Crystal; Space group; Case; Theory; Result
rhombohedral Zr6AlO; R-3; neutral vacancy on the Al sublattice, 32-site supercell; HSE; density of electronic states g(E) within roughly 0.4 eV on either side of the Fermi level 0.720 states/eV per atom
trigonal CdZn5Te6; P3m1; -; HSE; "calculated largest energy gap near the Fermi level 1.845 eV; calculated electronic gap between occupied and empty levels 1.845 eV"
anti-NiAs-type rhodium monoboride; -; -; r²SCAN+rVV10; density of electronic states g(E) within roughly 0.2 eV on either side of the Fermi level 0.125 states/eV per atom
orthorhombic calcium diantimonide; Fddd; Ga substitutional on Sb (next to 4 Ca and 8 Sb), site fraction 1/16; GGA-PBEsol; "lattice parameter a 6.208 angstrom; cell length b 6.259 angstrom; lattice parameter c 33.09 angstrom; mean dopant-site bond length (CN = 12) 3.388 angstrom; ΔV/V (per-atom volumes) -1.190 %"